First-principles data

According to r²SCAN+rVV10, Mg₂N₃Ta (Cmc2₁, #36) has a volume per atom of 13.1 Å^3/atom.
At the r²SCAN+rVV10 level, La₄STe₃ (Pm3̄m, #221) shows a volume per atom of 31.9 Å^3/atom.
At the r2SCAN level, As₂CaMgZn (P3m1, #156) shows an E_form of -0.97 eV per atom.
According to AMSET without the carriers' screening of phonons (r²SCAN's bands fitted to HSE06's, with spin-orbit coupling), Ga₄GeSb₂Te (I4̄2m, #121) (temperature: 600, bands: hse06, carriers: holes, doping: 19) has an AMSET-calculated hole mobility μh at 600 K of 200 cm² V⁻¹ s⁻¹, a μh (AMSET, 600 K, second-best axis) of 197 cm² V⁻¹ s⁻¹, a polar optical phonon (POP) fraction of intrinsic hole scattering at 600 K of 80 %, a Fröhlich scattering rate for holes in the pristine material at 600 K of 19.8 per ps, a p-type conductivity at p = 10¹⁹ cm⁻³ and 600 K (AMSET) of 217 S/cm and a thermoelectric power from AMSET for 10¹⁹ holes/cm³ at 600 K of 320 uV/K.
According to self-consistent phonons (a learned potential corrected by r²SCAN, on DFT's structure as the potential relaxed it when warm), Ag₂CuO₄P (P1, #1) has an onset temperature of phonon stability (SCPH, ML potential corrected to r²SCAN) of 0.0 K, a SCPH anharmonicity σ at T = 300 K excluding zero-point fluctuations (interatomic potential corrected to the r2SCAN level) of 0.27, a static-limit frequency of the lowest-lying mode that doubles the unit cell, from SCPH at 300 K with a machine-learned potential corrected to the r2SCAN level of 25 cm^-1, a static ω(Γ) of the lowest optical branch at T = 300 K (SCPH, ML potential corrected to r2SCAN) of 53 cm^-1, a static frequency of the softest zone-centre optic mode, when that mode is polar, from SCPH at 300 K using an r²SCAN-corrected interatomic potential of 53 cm^-1 and a minimum static SCPH frequency in the supercell at 300 K with a machine-learned potential corrected to r2SCAN of 25 cm^-1.
According to r2SCAN, the (311) face of cubic Laves phase LaMg₂ has a surface energy γ of 0.87 J/m².
At the r2SCAN level, MgO (F4̄3m, #216) shows a mass per unit volume of 2.82 g/cm^3, a formation energy with respect to competing phases of 151 meV/atom and an E_coh of 5.10 eV per atom. Experimentally, MgO (periclase, Fm-3m) has a density of 3.58 g/cm³ (298 K). Experimentally, MgO (rocksalt (B1), Fm-3m) has a cohesive energy of 5.165 eV per atom.
At the r2SCAN level, Ga₂TiZn (P4/mmm, #123) shows a product λ⟨ω²⟩ of EPC constant and mean square phonon frequency in r2SCAN, with any SOC correction of 114 meV² and a logarithmic average phonon frequency ω_log of 22.6 meV.
At the r²SCAN+rVV10 level, AgInGeSe4 (I-4) shows a lowest zone-centre optical mode frequency of 46 cm^-1 and a highest vibrational frequency of 289.2 cm^-1.
According to Boltzmann equation in r²SCAN+rVV10, P₂S₃ (P2₁/c, #14) has a proportion of κL due to wave-like phonon tunnelling at 300 K (Boltzmann equation, r2SCAN) of 3.12 %, a highest-to-lowest directional ratio of lattice thermal conductivity κl at 300 K obtained by solving the BTE with r2SCAN force constants of 10.01, a κ_lat along the lowest-conductivity axis (T = 300 K, r2SCAN+rVV10) of 1.02 W/m·K, a mean relative phonon linewidth at 300 K (dispersion-corrected r2SCAN) of 1.0 % and an average lattice thermal conductivity at 300 K from the Boltzmann transport equation with r2SCAN of 5.12 W/m·K.
At the r²SCAN+rVV10 level, BaK₂O₂ (P3̄m1, #164) shows a volume per atom of 20.7 Å^3/atom.
At the HSE06 level, BaO₆Ta₂ (P3̄1m, #162) shows a static εr of 15.4. Experiment gives BaO6Ta2 (phase not stated) a static permittivity of 22 (film, sputtered).